- bare Mo(110), reaction Mo(MeCp)(CO)2(NO) → O* + C8H7MoNO2* (Mo(MeCp)(CO)2(NO) = dicarbonyl(methylcyclopentadienyl)(nitrosyl)molybdenum) at a full inhibitor layer of (dimethylamino)trimethylsilane (bound by SiMe3(NMe2) → SiC5H14N* + ½ H2; 2.0 per nm²), 1.54 nm² cell: optB88-vdW//r²SCAN+rVV10 (remark: not checked against measurements; the inhibitors move aside, over an unknown barrier) reaction energy (from the separated reactants to the adsorbed products) -6.44 eV
- pristine Ru(0001), reaction Hf(NMe2)4 → C8H23HfN4* + H* (by C-H scission; Hf(NMe2)4 = tetrakis(dimethylamido)hafnium) at a full inhibitor layer of 3-hexyne (bound by hexyne → C6H9* + ½ H2; 3.2 per nm²), 1.57 nm² cell: optB88-vdW//r²SCAN+rVV10 (remark: not checked against measurements; a product has no bond to the surface, and might desorb) reaction energy (from the separated reactants to the adsorbed products) 0.26 eV